DFT results

* (100)-oriented Ca₂H₄Pd surface (space group I4/mmm), 7.0 Å slab: PBEsol specific surface energy 0.99 J m⁻²
* (010)-oriented N₆OP₄ surface (space group Pnnm), 10.3 Å slab: BLYP calculated band gap E_g 2.36 eV
* Ta8Pt (space group Fmmm): PBEsol near-Fermi-level density of states (DOS, window half-width ≈ 0.2 eV) 0.860 states/eV per atom, VRH shear modulus G 72.80 GPa, VRH Young's modulus 196.8 GPa, ν (Hill average) 0.352, polycrystalline longitudinal sound velocity 4.256 km/s, polycrystalline transverse sound velocity 2.035 km/s
* MgP₂Zn₂ (space group C2/m): PBEsol (remark: doubtful) CBM effective mass 0.20 mₑ
* Sr2YAsO6 (space group R-3), Si substituting for As, 1 in 4: PBEsol (remark: doubtful) ΔE_sub -2.24 eV
* (110)-oriented CNNb₂ surface (space group Cmc2₁), 4.1 Å slab: HSE12s near-Fermi-level density of states (DOS, window half-width ≈ 0.2 eV) 0.443 states/eV per atom
* (110)-oriented Pt₂ScZn surface (space group P4/mmm), 7.0 Å slab: r2SCAN near-Fermi-level density of states (DOS, window half-width ≈ 0.2 eV) 0.313 states/eV per atom
* wolframite-type gallium orthotantalate: SevenNet-0+D3(BJ) (machine-learned potential) compression modulus 194 GPa
* Cu₂Te₃Ti (space group P2₁/m), freestanding sheet, 1 monolayer: rVV10 E_form -0.25 eV per atom
* AlPd₃Si₄Sr₂ (space group P-4m2), neutral Si_Pd defect (5-fold site), 30-atom host supercell, chemical potentials taken from the elemental phases: PBEsol E_form 0.87 eV
* (110)-oriented RuTiV₂ surface (space group F-43m), 4.2 Å slab: HSE06 calculated band gap E_g 0.00 eV
* Mo₂ReS₉TeW₂ (space group Cm): HSE06+D3(BJ) atomic volume 17.5 Å^3/atom
* AlMn₃Sc₂ (space group R-3m), Lu_Sc defect, 1 of 8 replaced: r2SCAN unit-cell parameter a 4.882 Å, c-axis length 12.77 Å, average bond length at the dopant site (16 nearest neighbors) 2.979 Å, atomic volume change ΔΩ/Ω_0 0.828 %
* NbSe₈Ta₂W (space group Pmm2), Bi_Se defect (next to 1 Ta and 2 W), 1 of 16 replaced: r2SCAN-L (remark: doubtful: it includes the strain energy of another functional's geometry) ΔE_sub 2.14 eV
* (010)-oriented iridium monoboride surface (space group Pnma), 7.7 Å slab: HSE06 WF 5.08 eV
* MgPb₄S₄Se (space group Cm), I_S defect (site 4 of 4), 1 of 12 replaced: r2SCAN unit-cell parameter a 7.338 Å, b-axis lattice constant 4.106 Å, c-axis length 17.78 Å, average bond length at the dopant site (6 nearest neighbors) 3.262 Å, atomic volume change ΔΩ/Ω_0 4.374 %